Simulation summary

We ran DFT-HSE06 on neutral Bi_Sc in ScBiO₃ (R3̄) (30-atom cell, chemical potentials of the pure elements) (remark: doubtful: it includes the strain energy of another functional's geometry) and found that its defect formation energy is 6.83 eV. We ran DFT-r2SCAN on Mo₂CoRh₅ (Amm2) and found that its density of states within about 0.4 eV of the Fermi level is 0.676 states/eV per atom and its spin polarisation near the Fermi level is 1.08 %. We ran DFT-r2SCAN on Zn_Pd in YPdAs₂ (C2/m) (substituted fraction x = 1/8) (remark: doubtful: the cells may differ in a second way, such as a distortion that only some of them made, so their differences needn't come from the stated change) and found that its lattice constant a is 5.660 Å, its lattice constant b is 5.665 Å, its lattice constant c is 10.22 Å, its mean distance from the doped site to its 8 nearest neighbours is 2.676 Å and its change in volume per atom is -0.172 %. We ran DFT-r2SCAN on an ordered SrS₀.₈Se₀.₂(100) slab (C2/m) (film thickness 18.4 Å) and found that its electron affinity is 2.29 eV. When MgAuZn₂ (I4̄m2) is calculated with rev-vdW-DF2 (remark: doubtful: it includes the strain energy of another functional's geometry), the energy of formation is -0.26 eV per atom. When Ti2TaSiGe5 (C2) is calculated with PET-OMAD-S (machine-learned potential), the bulk modulus is 135 GPa. When Hf_Ti in cubic titanium trialuminide (substituted fraction x = 1/8) is calculated with DFT-PBEsol, the substitution energy is 0.05 eV. We ran DFT-HSE06 on LaSc₃N₂O₃ (Cm) and found that its calculated band gap is 2.76 eV.